DFT results

Sc4PtNi2Au(11-20) surface (space group #166), 4.6 Å thin film | r²SCAN+rVV10 (remark: doubtful: it includes the strain energy of another functional's geometry) | E_surf 1.47 J/m2
TaCo4Al5(110) surface (space group #123), 6.0 Å thin film | GGA-PBEsol | E_surf 2.45 J/m2
MoRuAl (space group I4mm), (110) surface, 8.3 Å film | GGA-PBEsol | E_surf 2.65 J/m2
La2RuPd (space group Fm-3m), (110) surface, 7.5 Å film | PET-OMat-S (machine-learned potential) | E_surf 0.83 J/m2